{"formula": "diamond cubic Si", "case": "substitutional Se (SeSi), total magnetization (μB): 1 for q = +1, 0 for q = 0", "xc": "HISS + one-dimensional multiphonon theory with HSE06 coupling", "remark": "from an extrapolated curve; other routes probably dominate; such values missed their lab check badly, and real capture can be far faster", "direct multiphonon capture cross-section at 300 K (electron capture at charge +1) [cm²]": 1.3e-16}
{"formula": "O-covered Cu(111) at a coverage of 27.3 O atoms/nm², starting from the clean surface", "case": "reaction H2O(g) → O(surface) + H2(g), 0.66 nm² surface cell", "xc": "r2SCAN+rVV10", "remark": "this method missed its lab check; a rebuilt layer, which a real surface needn't reach", "mean reaction energy (from zero up to this coverage) [eV]": 0.99}